First-principles data

dried amorphous SiO2, with strained, exposed Si and 1.4 free OH per nm², F atom (bonded to Si of the surface; one of 2 alike) of reacted ClF3 (split into ClFO (with O from the slab, with no bond to the surface) and 2 × F (on Si)), coverage 0.69 per nm² | PBEsol ΔSCF on r2SCAN+rVV10 geometries (remark: its lab check passed, but had no case like this; one small patch, and a learned potential made the glass; the surface is metastable, as it has a lower form; other products may be lower) | F 1s core ionization energy (relative to the vacuum level of the surface with no adsorbate, calibrated using one experimental peak): 692.43 eV
a-HfO₂ (6.7 OH/nm²), F atom (bonded to C; one of 2 alike) of intact adsorbed CHF3, adsorbate coverage of 0.84 per nm² | HSE06 ΔSCF on r2SCAN+rVV10 geometries (remark: its lab check passed, but had no case like this; one small patch, and a learned potential made the glass) | F 1s core ionization energy (relative to the vacuum level of the surface with no adsorbate, calibrated using one experimental peak): 693.38 eV
bare (0001)-oriented ruthenium surface, F atom (bonded to 3 Ru of the surface; one of 3 alike) of reacted ClF3 (split into Cl (on Ru) and 3 × F (on Ru)), adsorbate coverage of 0.99 per nm² | PBEsol ΔSCF on r2SCAN+rVV10 geometries (remark: its lab check passed, but had no case like this; other products may be lower) | EB(F 1s) (EF = 0, calibrated to one experimental line): 683.34 eV
bare CoSi2(111), ending in a Si-Co-Si trilayer, F atom (bonded to Si of the surface) of reacted CF3 (split into CF2 (on Co and Si) and F (on Si)), coverage 0.91 per nm² | RPBE ΔSCF on r2SCAN+rVV10 geometries (remark: its lab check passed, but had no case like this; other products may be lower) | EB(F 1s) (EF = 0, calibrated to one experimental line): 684.55 eV
bare (110)-oriented molybdenum surface, F atom (in F3Si; bonded to Si, and to Mo of the surface; one of 2 alike) of reacted SiF4 (split into F3Si (on Mo) and F (on Mo)), adsorbate coverage of 0.89 per nm² | RPBE ΔSCF on r2SCAN+rVV10 geometries (remark: its lab check passed, but had no case like this; other products may be lower) | EB(F 1s) (EF = 0, calibrated to one experimental line): 685.69 eV
Ir(111) slab with a p(2×2) array of O adatoms in threefold fcc positions (¼ monolayer), F atom (in a molecule with no bond to the surface; bonded to Cl; F-Cl 1.66 Å) of intact adsorbed ClF3, adsorbate coverage of 0.98 per nm² | RPBE ΔSCF on r2SCAN+rVV10 geometries (remark: its lab check passed, but had no case like this; partly dissociated, with a bond stretched by over 18%; at best metastable, as a reacted form is lower; a charge-transfer final state, so the main line may lie higher) | EB(F 1s) (EF = 0, calibrated to one experimental line): 683.84 eV
bare (111)-oriented rhodium surface, F atom (bonded to C; one of 3 alike) of intact adsorbed CF3, adsorbate coverage of 1.01 per nm² | RPBE ΔSCF on r2SCAN+rVV10 geometries (remark: its lab check passed, but had no case like this) | EB(F 1s) (EF = 0, calibrated to one experimental line): 685.70 eV
amorphous Al2O3 with 7.2 OH per nm², F atom (bonded to Ta; one of 4 alike) of intact adsorbed TaF5, coverage 0.90 per nm² | PBEsol ΔSCF on r2SCAN+rVV10 geometries (remark: its lab check passed, but had no case like this; one small patch, and a learned potential made the glass; the surface is metastable, as it has a lower form; a bond of the surface opens) | F 1s core ionization energy (relative to the vacuum level of the surface with no adsorbate, calibrated using one experimental peak): 689.52 eV
clean surface of InGaZnO₄ in the amorphous phase, F atom (bonded to Ga and Zn of the surface) of reacted F2 (split into F (on Ga and Zn) and F (on Zn)), adsorbate coverage of 0.86 per nm² | HSE06 ΔSCF on r2SCAN+rVV10 geometries (remark: its lab check passed, but had no case like this; one small patch, and a learned potential made the glass; other products may be lower) | F 1s core ionization energy (relative to the vacuum level of the surface with no adsorbate, calibrated using one experimental peak): 690.47 eV
bare RuAl(110), F atom (bonded to Si, and to Al of the surface; one of 2 alike) of intact adsorbed SiF4, coverage 1.00 per nm² | PBEsol ΔSCF on r2SCAN+rVV10 geometries (remark: its lab check passed, but had no case like this; partly dissociated, with a bond stretched by over 18%; at best metastable, as a reacted form is lower) | EB(F 1s) (EF = 0, calibrated to one experimental line): 684.84 eV
gaseous hexafluoroacetylacetone (enol) (Hhfac), F atom (bonded to C; F-C 1.35 Å; one of 3 alike), one molecule in free space | RPBE ΔSCF on r2SCAN+rVV10 geometries | F 1s core ionization energy (vacuum-level reference, calibrated using one measured peak): 694.18 eV | F 1s binding energy minus that of F bonded to H in gaseous HF: -0.13 eV
bare Si(100) slab with p(2×2) dimer buckling, F atom (bonded to C; one of 6 alike) of intact adsorbed hexafluorobutadiene, adsorbate coverage of 0.85 per nm² | PBEsol ΔSCF on r2SCAN+rVV10 geometries (remark: its lab check passed, but had no case like this) | F 1s core ionization energy (relative to the vacuum level of the surface with no adsorbate, calibrated using one experimental peak): 691.14 eV